r2SCAN gives EuSe2O5 in P-1 a total magnetic moment per atom of 0.00 μ_B/atom.
r2SCAN predicts that AlGa12Y4 in Im-3m has a spectral reflectance R(λ) at 450 nm of 67 %, a spectral reflectance R(λ) at 550 nm of 73 %, a spectral reflectance R(λ) at 633 nm of 72 % and a spectral reflectance R(λ) at 650 nm of 72 %.
r²SCAN+rVV10 gives Y3CeTl4S8 in R-3m a ΔE to next VB (same spin) of 1.00 eV and an energy spacing ΔE between the α- and β-spin valence-band tops of 0.97 eV.
r²SCAN with spin–orbit coupling predicts that BeZnTe2 in R3m has a r²SCAN energy gap with spin-orbit interaction of 1.90 eV.
r²SCAN+rVV10 predicts that IrTh2I2 in C2/m has a plasma energy ħω_p of 2.32 eV, an RMS Fermi velocity of 3.60 ×10⁵ m/s, a bulk resistivity × electron mean free path of 33.6 ×10⁻¹⁶ Ω m², a minimum plasma energy ħω_p of 0.54 eV, an ω_p,max of 3.12 eV and a figure of merit ρλ along the optimal transport axis of 18.4 ×10⁻¹⁶ Ω m².
r²SCAN+rVV10 gives YBiOSe2 in P4/nmm an electric field gradient (EFG) V_zz at oxygen nuclei of 0.155 ×10²¹ V/m², an asymmetry parameter η of the O EFG tensor of 0.00, an O quadrupolar coupling magnitude of 0.096 MHz and a frequency of the uppermost O NQR line of 0.029 MHz.
r²SCAN+U+rVV10 gives TiCs3Br6 in C2/c a C46 of -0.9 GPa.
r2SCAN predicts that antiperovskite PdNi3N has a ΔH_f of -0.01 eV atom⁻¹.
r2SCAN predicts that Y2Ir3PdGa4 in P-4m2 has a spectral reflectance R(λ) at 450 nm of 56 %, a spectral reflectance R(λ) at 550 nm of 53 %, a spectral reflectance R(λ) at 633 nm of 52 % and a spectral reflectance R(λ) at 650 nm of 54 %.
r2SCAN gives Ga2AuSrGe in Imm2 an imaginary part of the interband dielectric function at 3 eV of 15 and an imaginary part of the interband dielectric function at 5 eV of 5.8.
r2SCAN predicts that Ru3MoY2 in R-3m has a cell volume per atom of 18.2 Å^3/atom.
r2SCAN gives Al3FeLa3Ge2 in P-62m a La 5d orbital occupancy per atom of 2.3, a mean energy of the filled lanthanum 5d states measured from the Fermi level of -2.35 eV, a La 4f orbital occupancy per atom of 0.2, a mean energy of the filled lanthanum 4f states measured from the Fermi level of -1.61 eV, a Fe 3d orbital occupancy per atom of 6.7 and a mean energy of the filled iron 3d states measured from the Fermi level of -2.40 eV.
r2SCAN gives GaMgPr in P-62m a ⟨q_Bader⟩(Pr) of 1.25 e, a ⟨q_Bader⟩(Mg) of 1.29 e and a ⟨q_Bader⟩(Ga) of -2.54 e.
r2SCAN predicts that Pt8Zn2As in P4/mmm has a ratio of absorption cross-section to particle volume for a small sphere suspended in water at wavelengths of 400 to 700 nm of 12 μm²/μm³ and a ratio of absorption cross-section to particle volume for a small sphere suspended in water at wavelengths of 700 to 1350 nm of 3.2 μm²/μm³.
r²SCAN+rVV10 shifted to the HSE06 gap predicts that NbSnCl6 in C2/m has a computed E_onset − E_g of 0.20 eV, a photon energy hν at the 10 per micron onset of direct absorption of 1.31 eV, an optical absorption coefficient for vertical transitions at a wavelength of 589 nm of 0.00 per μm and a photovoltaic efficiency limit of a 0.5 μm film from direct optical transitions of 18.8 %.
HSE06 predicts that C4H5IN4O2 in P-1 has a computed E_gap of 3.41 eV.